Simulation summary

vacant O site near the boundary between non-crystalline La2O3 and non-crystalline SiO2, within non-crystalline La2O3, 1.8 Å from interface no. 1; HISS (remark: one site in one model; the glass itself may hold the carrier; the defect moves or rebonds away from this site; a lower structure may be missing; the same calculation in HSE06 missed its lab check); (+2/0) charge transition level above the a-La2O3 VBM: 4.88 eV
an O vacancy near the interface of amorphous La2O3 on amorphous HfO2, 5.4 Å into the amorphous HfO2 from interface 1, at a site bonded to 3 Hf; TASK (remark: one site in one model; a metastable level in HSE06; not converged with the cell's size; the same calculation in HSE06 missed its lab check); (+1/0) charge transition level above the a-La2O3 VBM: 3.22 eV